Computed values

| Crystal | Symmetry | Case | Method | Remark | Calculated band-gap energy [eV] |
|---|---|---|---|---|---|
| ordered Mg₀.₂₅Cd₀.₇₅Se₀.₂₅S₀.₂₅Te₀.₅ | Pm, monoclinic | - | HSE | - | 1.62 |
| MnSnN₂ | I4̄2d, tetragonal | - | PBEsol+DMFT | not the ground state | 0.52 |
| InZn | C2/m, monoclinic | - | HSE | - | 0.00 |
| LiGaSbH | P3m1, trigonal | - | DD-RSH-CAM | - | 1.24 |
| In₅Al₂Sb₇ | I4̄m2, tetragonal | - | HSE | - | 0.74 |
| PbZnSSe | P3m1 | - | HSE | - | 2.03 |
| Cd₆S₂Se₃Te | P3m1, trigonal | - | LDA | - | 0.00 |
| LaSc₃N₄ | P4/mmm, tetragonal | keeping the YSc₃N₄ lattice | r²SCAN | - | 0.00 |
| Ga₂AlP₂N | Cm, monoclinic | - | GW (G0W0@HSE06) | - | 1.69 |
| ordered In₀.₂₅Ga₀.₇₅P₀.₂₅Sb₀.₇₅ | P3m1, trigonal | +2% axial strain in the [0001] direction | HSE12+SOC | - | 0.26 |
| Ba₂ScO₃F | P4/nmm, tetragonal | - | HSE | - | 4.99 |
| LuScInF₇ | Amm2, orthorhombic | - | DD-r²SCANH | - | 6.65 |
| Fe₃Ge | Pm3̄m, cubic | uniaxial strain ∥ [111]: -3%, transverse dimensions constant | r²SCAN+SOC | - | 0.00 |
| CuInGeS₄ | I4̄, tetragonal | - | HSE | - | 2.43 |
| ZrPt₂Se₄Te₂ | P3̄m1, trigonal | - | r²SCAN+SOC | - | 0.00 |
| ordered CuIn₀.₅Al₀.₅Se₂ | I4̄, tetragonal | - | GGA-PBEsol | - | 0.27 |